HSE06@PBE gives Mg2GeSiN4 in Pc (+3.6% uniaxial strain along [100]) a calculated smallest direct gap of 4.831 eV.
SCAN gives monoclinic TiSn3S4Se4 in Cm, No. 8 a calculated smallest direct gap of 0.423 eV.
HSE06@PBE gives trigonal MgCdZn2S4 in P3m1, No. 156 a calculated smallest direct gap of 2.898 eV.
HSE06 gives a freestanding sheet of ordered MoS0.5Se1.5 (uniaxial strain ε_xx = +2%, x ∥ shortest lattice vector) a calculated smallest direct gap of 1.908 eV.
PBE0 predicts that trigonal Hf3SSe5 in P3m1, No. 156 has a calculated smallest direct gap of 2.706 eV.
PBEsol gives Sr2BN2Cl in R-3m (on the lattice of Sr2BN2Br) a calculated smallest direct gap of 2.804 eV.
HSE06@PBE gives tetragonal BaLiAgGeSe4 in I-4, No. 82 a calculated smallest direct gap of 1.488 eV.
GW (G0W0 from PBE) gives trigonal GaAlPAs in P3m1, No. 156 (+1% isotropic strain within the (0001) plane) a calculated smallest direct gap of 1.769 eV.
GW (G0W0 from PBE) predicts that monoclinic InZnSiN3 in Cc, No. 9 (+1.2% isotropic strain within the (001) plane) has a calculated smallest direct gap of 2.905 eV.
HSE06 gives rhombohedral Sc2InAlO6 in R3, No. 146 a calculated smallest direct gap of 5.481 eV.
PBE+D3(BJ) predicts that orthorhombic AlB7N8 in Pmm2, No. 25 (pressure: 2 GPa) has a calculated smallest direct gap of 2.547 eV.
PBEsol predicts that trigonal LaBiAl2O6 in P-3m1, No. 164 (in the LaYAl2O6 lattice) has a calculated smallest direct gap of 2.593 eV.
LDA predicts that trigonal Al2BP3 in P3m1, No. 156 has a calculated smallest direct gap of 1.352 eV.
HSE06 gives cubic Pb2FeH6 in Fm-3m, No. 225 a calculated smallest direct gap of 2.409 eV.
HSE06 gives rhombohedral ScBN2 in R3m, No. 160 a calculated smallest direct gap of 3.903 eV.
GW (G0W0 from PBE) predicts that tetragonal ordered Ca0.5Sr0.5O2 in I422, No. 97 (in the BaSrO4 lattice) has a calculated smallest direct gap of 4.874 eV.